DFT results

| Crystal | Space group | Case | Functional | Remark | Result |
|---|---|---|---|---|---|
| LaCaSe2(001) slab | I4_1/amd, #141 | 11.9 Å thick film | r²SCAN | doubtful | work function φ 2.15 eV |
| Cd3Zr | Pm-3m, #221 | - | PBEsol | - | E_f -0.14 eV atom⁻¹ |
| Pt2Fe(001) slab | I4_1/amd, #141 | 5.7 Å thick film | r²SCAN | - | magnetic moment 1.37 μB per atom |
| tetragonal Cu3AsS4 | - | iridium dopant on an arsenic site (Ir_As), 1 out of 4 | LDA | doubtful: it includes the strain energy of another functional's geometry | substitutional energy 0.29 eV |
| CoFeCuSrF8 | Cmm2, #35 | - | r²SCAN | doubtful: it includes the strain energy of another functional's geometry | E_f -2.63 eV atom⁻¹ |
| Y3Rh2AgIn3 | P31m | neutral In vacancy, 27-atom cell | r²SCAN | - | avg. 1NN radial relaxation around the defect (+ outward, − inward) -0.633 Å; maximum host-atom displacement Δr_max 2.473 Å |
| TmAuSn | F-43m | (110) surface, 4.7 Å film | LDA+U | doubtful: it includes the strain energy of another functional's geometry | specific surface energy 0.27 J/m2 |
| LaBa3O4(010) slab | C2/m, #12 | 5.7 Å thick film | r²SCAN | - | mean nearest-neighbor separation 2.392 Å; z_max − z_min of the slab's atomic positions 5.535 Å; minimum atomic pair distance r_min 2.226 Å |
| Ni8Y3Ca | Cm, #8 | - | r²SCAN | - | density of electronic states g(E) within roughly 0.4 eV on either side of the Fermi level 0.758 states/eV per atom |
| Bi2SSe2 | R3m, #160 | - | rVV10 | - | electron effective mass m* 0.16 m₀ |
| CuAu2Ta(110) slab | P4mm, #99 | 10.1 Å thick film | r²SCAN | - | mean nearest-neighbor separation 2.683 Å; z_max − z_min of the slab's atomic positions 8.388 Å; minimum atomic pair distance r_min 2.607 Å |
| Ni2HfB2(100) slab | I4/mmm, #139 | 5.1 Å thick film | r²SCAN | - | specific surface energy 3.24 J/m2 |
| TiNb10 | C2/m | (001) surface, 12.3 Å film | PBEsol | - | specific surface energy 2.64 J/m2 |
| Pt3NaO4 | Pm-3n, #223 | phosphorus dopant on an oxygen site (P_O), 1 out of 16 | vdW-DF-cx | doubtful: it includes the strain energy of another functional's geometry | substitutional energy 2.23 eV |
| Ba2Cu3O5 | Cmmm | - | PBEsol | - | minimum optical phonon frequency ω_min at the Γ point (imaginary modes negative) 52.80 cm⁻¹ |
| Cu2Si | P-62m, #189 | - | HSE06 | doubtful: it includes the strain energy of another functional's geometry | E_f 0.02 eV atom⁻¹ |
| MoW4Ta3 | P4/mmm, #123 | zirconium dopant on a tantalum site (Zr_Ta) (site 2 of 2), 1 out of 12 | r²SCAN+SOC | doubtful: it includes the strain energy of another functional's geometry | substitutional energy 0.96 eV |
| YZrBi | I4/mmm | Pb substituting for Bi, 1 in 10 | r²SCAN | - | a-axis length 4.336 Å; length of lattice vector c 16.97 Å; avg. dopant–NN distance (9 neighbors) 3.136 Å; ΔV_atom/V_atom 0.043 % |
| Mg2HfIn | P4/mmm | Cd substituting for In, 1 in 8 | r²SCAN | - | substitutional energy 0.60 eV |
| Ga4Pt4Ca3 | I-42m, #121 | aluminum dopant on a gallium site (Al_Ga), 1 out of 12 | SG4 | doubtful: it includes the strain energy of another functional's geometry | substitutional energy -0.18 eV |
| Ir2La3 | R-3, #148 | barium dopant on a lanthanum site (Ba_La) (14-fold site), 1 out of 18 | PET-MAD-S 1.6 (machine-learned potential) | - | substitutional energy 0.99 eV |
| GaRh3(100) slab | Pmmn, #59 | 4.4 Å thick film | PBEsol | - | specific surface energy 1.85 J/m2 |
| Zr3Hf2S7Se3 | Cm, #8 | 2D sheet, 1L | SevenNet-0+D3(BJ) (machine-learned potential) | - | cleavage energy Ecl 0.43 J/m2 |
| MnZr2Hf3(100) slab | Cmmm, #65 | 7.3 Å thick film | r²SCAN | - | work function φ 4.19 eV |
| Cr3Ta4 | P6/mmm, #191 | neutral tantalum vacancy defect (Vac_Ta) (14-fold site), supercell size: 28 atoms | WC | - | density of electronic states g(E) within roughly 0.4 eV on either side of the Fermi level 0.898 states/eV per atom |
| A15 Mo3Al | Pm-3n | Ti substituting for Mo, 1 in 24 | r²SCAN | - | substitutional energy -0.40 eV |
| Si6C | R3m | neutral Si vacancy (site 10 of 12), 42-atom cell | LDA | - | density of electronic states g(E) within roughly 0.4 eV on either side of the Fermi level 0.194 states/eV per atom |
| hexagonal zirconium monoxide(10-10) slab | - | 7.6 Å thick film | r²SCAN | - | mean nearest-neighbor separation 2.184 Å; z_max − z_min of the slab's atomic positions 5.742 Å; minimum atomic pair distance r_min 2.140 Å |
| BiPd3 | Pmma, #51 | - | MACE-MPA-0 (machine-learned potential) | - | atomic volume 17.9 Å³/atom |
| Ti6ZrN7 | I4/mmm, #139 | chlorine dopant on a nitrogen site (Cl_N) (site 1 of 4), Cl doping level: 14.3% | r²SCAN | - | a-axis length 3.034 Å; length of lattice vector c 34.14 Å; avg. dopant–NN distance (6 neighbors) 2.736 Å; ΔV_atom/V_atom 13.03 % |
| ZnCu2I4 | P-42m, #111 | neutral copper on the zinc site (Cu_Zn), 28-atom cell, μi = μi(pure element) | r²SCAN+D3(BJ) | doubtful: it includes the strain energy of another functional's geometry | E_f 1.28 eV |
| Ni4Ti7La | Cm, #8 | short dopant–dopant distance | r²SCAN+SOC | - | density of electronic states g(E) within roughly 0.4 eV on either side of the Fermi level 1.160 states/eV per atom |